We ran rev-vdW-DF2 on SiH3Cl(a) → SiH2Cl(a) + H(a) on Si-terminated NiSi2(111) predosed to a coverage of 9.5 Cl atoms/nm² (lateral cell area: 1.15 nm²) (remark: this method missed its lab check on clean surfaces' barriers; the surface itself rearranges; the layer rearranges into a higher form than its reference, and a lower one may exist; it binds differently on the clean surface) and found that its ΔΔE_TS (covered − clean, each vs. gas phase) is 1.34 eV.
We ran HISS on a silicon dangling bond back-bonded to three carbon atoms near the interface of SiO2 with the (1-100) face of 4H-SiC (0.2 Å into the 4H-SiC from interface 1, total charge 0, reaction: Si• + H2O → Si-OH + H) (remark: one path at one site in one model; not checked against measurements) and found that its energy change from the isolated neutral dangling bond and gaseous H2O to the initial state is -0.23 eV and its transition-state energy relative to the isolated neutral dangling bond and gas-phase H2O is 1.18 eV.